Computed values

Calculations on C incorporated on the B sublattice paired with Si incorporated on the B sublattice in hexagonal BN (at the measured lattice, charge +1, spin 1/2, about C1 symmetry, nucleus: B with 3 N at 1.41 to 1.51 Å, 2.62 Å from the atom with the most spin) with PBEsol on HSE06 geometries yield an a_iso(¹¹B) of -2.15 MHz, a b(¹¹B) (A∥ = a + 2b) of -0.58 MHz, a boron-11 quadrupole coupling constant (QCC) of 3.25 MHz and a N↑ − N↓ in the atom's Voronoi cell of 0.005 electrons.